compound; case; functional; remark; ⁷¹Ga quadrupole coupling constant (C_Q) [MHz]
amorphous InGaZnO4 quenched at 3 K/ps; "Ga atom (bonded to 4 O; 3.76 Å from the defect) at an O vacancy holding one H (charge +1; as H on metal; the missing O was bonded to 2 Ga and 1 Zn; nearest metals Ga at 1.7 Å, Zn at 1.8 Å, Ga at 2.1 Å, Zn at 3.6 Å and In at 3.6 Å)"; HSE06 on r²SCAN geometries; "such values missed their lab check; a learned potential made the glass; includes a lasting rearrangement of the glass"; -25.8